DFT results

| crystal | symmetry | case | method | remark | formation energy [eV] |
|---|---|---|---|---|---|
| Mg2Ag3Cd3 | P-6m2 | neutral Ag-on-Mg antisite (site 2 of 2), 24-atom cell, from the pure elements | PET-MAD-S 1.6 (machine-learned potential) | - | 0.4 |
| intermetallic ZrCu9In2 | R-3m | neutral In monovacancy (VIn), 36-atom supercell, elemental reference states | HSE | doubtful: it includes the strain energy of another functional's geometry | 1.5 |
| ordered Mg0.2Hg0.8Te | Cm | neutral Mg self-interstitial (Mg_{i}), 30-atom supercell, elemental reference states | GGA-PBEsol | doubtful | 0.3 |
| RhBiS2 (rhodium bismuth sulfide) | R-3m | neutral S-on-Rh antisite (SRh), 28-atom supercell, elemental reference states | HSE | doubtful: it includes the strain energy of another functional's geometry | 4.2 |
| UBa2Na2O2S4 | P-1 | neutral Ba monovacancy (VBa), 44-atom supercell, elemental reference states | r²SCAN | - | 6.7 |
| MnLi2TeO6 | C2 | neutral O monovacancy (VO) (site 2 of 3), 30-atom supercell, elemental reference states | GGA-PBEsol | - | 2.4 |
| Hg2Zn2Se3Te | P-4m2 | neutral Se-on-Te antisite, 32-atom cell, from the pure elements | HSE | doubtful: it includes the strain energy of another functional's geometry | -0.2 |
| In3Ga2Al2As7 (indium gallium aluminum arsenide) | P1 | neutral As-on-Ga antisite (AsGa) (site 2 of 2), 28-atom supercell, elemental reference states | PET-MAD-S 1.6 (machine-learned potential) | - | 2.0 |
| intermetallic Mn3Fe3Pt2Ni4 | P2/m | neutral Pt-on-Mn antisite (PtMn) (next to 4 Mn, 6 Ni and 2 Pt), 36-atom supercell, elemental reference states | r²SCAN | doubtful: it includes the strain energy of another functional's geometry | -0.2 |
| RbNaZnS2 (rubidium sodium zinc sulfide) | C2/c | neutral S monovacancy (VS), 30-atom supercell, elemental reference states | GGA-PBEsol | - | 3.5 |
| Ge5Si7 | P2 | neutral Ge monovacancy (VGe) (site 2 of 3), 48-atom simulation cell, Ge-rich chemical potentials | AM05 | doubtful: it includes the strain energy of another functional's geometry | 3.1 |
| In3ZnAsSe4 | P1 | neutral Se self-interstitial (Se_{i}), 36-atom supercell, elemental reference states | r2SCAN+D3(BJ)-ATM | doubtful: it includes the strain energy of another functional's geometry | 1.4 |
| Fe4Co3NiB4 (iron cobalt nickel boride) | Amm2 | neutral Co monovacancy (VCo) (next to 4 B, 4 Co, 4 Fe and 3 Ni), 36-atom supercell, elemental reference states | r²SCAN | - | 1.8 |
| intermetallic ScCuZnAl | F-43m | neutral Sc-on-Zn antisite (ScZn), 32-atom supercell, elemental reference states | AM05 | doubtful: it includes the strain energy of another functional's geometry | 1.4 |
| LaNi3Cu2 | P6/mmm | neutral La vacancy, 36-atom cell, from the pure elements | r²SCAN | - | 3.9 |
| Ba3CaF8 | I4/mmm | neutral F vacancy, 24-atom cell, from the pure elements | PBEsol+D3 | doubtful | 7.1 |